Calculated properties

At the rev-vdW-DF2//PBE0-D3(BJ) level, the gas-phase reaction ScBr3 → ScBr2 + Br (remark: not checked against measurements) shows a ΔH_298K of reaction of 428.1 kJ/mol.
At the rev-vdW-DF2 level, HF(ads) on F-precovered Ir(211) with an F areal density of 12.8 × 10^14 cm⁻² (slab area 1.09 × 10⁻¹⁴ cm² per cell) (remark: the layer rearranges into a higher form than its reference, and a lower one may exist; an adsorbed state may be short-lived) shows a net charge of the adsorbed species by Bader analysis of 0.08 e, a change in surface work function after adsorption of -0.10 eV and a largest harmonic frequency of the adsorbed species of 1895 1/cm.
According to optB88-vdW//r²SCAN+rVV10, the reaction Hf(NMe2)4 → Hf(NMe2)3* + NMe2* (Hf(NMe2)4 = tetrakis(dimethylamido)hafnium) at a full inhibitor layer of pyridine (bound by pyridine → C5H4N* + H*; 3.8 per nm²), less one molecule per cell, on clean (001) surface of C54-TiSi2 (1.57 nm² of surface per supercell) (remark: not checked against measurements; an unconfirmed saddle; the inhibitors move aside, over an unknown barrier; the slab has a lower form) has a transition-state energy referenced to the reactants at infinite separation of 1.89 eV, an activation barrier relative to the adsorbed state of 3.06 eV and a change in transition-state energy due to the inhibitor (inhibited − uninhibited, most favorable site on each) of 4.59 eV.
According to optB88-vdW//r²SCAN+rVV10, the reaction [C4H8O]H* + Ru(EtCp)2 → [C4H8O]Ru(EtCp)* + EtCpH (Ru(EtCp)2 = bis(ethylcyclopentadienyl)ruthenium) at a full inhibitor layer of butanal (bound by butanal + H* → C4H9O*; 3.0 per nm²), less one molecule per cell, on hydroxylated monoclinic ZrO2(-111), with 4.5 bridging OH per nm² (1.33 nm² cell) (remark: not checked against measurements; the separated products may be too high) has a reaction energy from the separated reactants to the separated products of 1.61 eV.